First-principles data

[TASK] Cd1 Hg1 Te3 Zn1 (space group Imm2): average electron effective mass = 0.09 m₀
[AK13] As2 O2 Se3 Sr2 (space group C2/m) (remark: doubtful): average electron effective mass = 0.49 m₀
[PBEsol] Mg4 S2 Se1 Te2 Zn1 (space group Cm): average electron effective mass = 0.19 m₀
[rVV10] Cl6 Li2 Re1 (space group R3̄) (remark: doubtful): average electron effective mass = 2.40 m₀
[TASK] In2 N5 Sc2 Y1 (space group R3m): average electron effective mass = 0.60 m₀
[r2SCAN] Cl1 Li1 Mg1 Se1 (space group R3m): average electron effective mass = 0.31 m₀
[PBEsol] La1 Pd1 Sb1 (space group F4̄3m): average electron effective mass = 0.42 m₀
[r2SCAN] HgGa4As4S (space group R3m): average electron effective mass = 0.05 m₀
[rVV10] At2 H1 La1 (space group P6₃/mmc) (remark: doubtful): average electron effective mass = 0.88 m₀
[HSE06+D3(BJ)] Mo2 S7 Se1 W2 (space group P3m1): average electron effective mass = 0.50 m₀
[MVS] Nb1 S4 Sc1 (space group P2/c): average electron effective mass = 0.45 m₀
[r2SCAN] Ag2 Se2 Si1 Te1 (space group Cmc2₁): average electron effective mass = 0.13 m₀
[PBEsol] Cl5 F3 Pt2 (space group Cm): average electron effective mass = 0.67 m₀
[PBEsol] B1 Ga3 P4 (space group Cm): average electron effective mass = 0.36 m₀
[r2SCAN] Ba3SrZn2S6 (space group Cm): average electron effective mass = 0.51 m₀
[r²SCAN+rVV10] Sn1 Sr4 Te5 (space group R3̄m): average electron effective mass = 0.29 m₀
[TASK] Hg2 S1 Se1 Te2 Zn2 (space group Cmm2): average electron effective mass = 0.09 m₀
[mTASK] Ba1 Ca1 Ge1 S4 (space group P2₁/m): average electron effective mass = 1.02 m₀
[r2SCAN] Br1 Sb1 Sr2 (space group P4/mmm): average electron effective mass = 0.18 m₀
[r2SCAN] Be2 Bi3 P1 Si2 (space group C2): average electron effective mass = 0.35 m₀
[PBEsol] Li2 Se3 Zr1 (space group C2/m): average electron effective mass = 0.47 m₀
[r²SCAN+D3(BJ)] Mg2Sc2S2Se3 (space group P-3m1): average electron effective mass = 4.00 m₀
[r2SCAN] Ag1 Ca1 K1 S1 Se1 (space group P1̄): average electron effective mass = 0.60 m₀
[r²SCAN+rVV10] Pb4 Se4 Sn1 Te1 (space group R3m): average electron effective mass = 0.13 m₀
[HSE06] Lu1 N1 O2 Ti1 (space group I2₁2₁2₁): average electron effective mass = 0.71 m₀
[PBEsol+U] O6 Pb2 Sn1 Ti1 (space group P4mm) (remark: doubtful): average electron effective mass = 0.53 m₀
[r²SCAN+D3(BJ)] As1 Sc3 Se3 Te3 (space group R3m): average electron effective mass = 0.74 m₀
[HSE06] Cd1 Cu2 Ge1 S1 Se3 (space group Cm): average electron effective mass = 0.12 m₀
[TASK] La1 Lu1 O3 (space group P6̄m2): average electron effective mass = 0.54 m₀
[r2SCAN] NaSr2RbCl6 (space group R3): average electron effective mass = 0.45 m₀
[PBEsol] Al1 B4 N5 (space group I4̄): average electron effective mass = 0.41 m₀
[PBEsol] Pb1 S5 Sr4 (space group I4/mmm): average electron effective mass = 0.21 m₀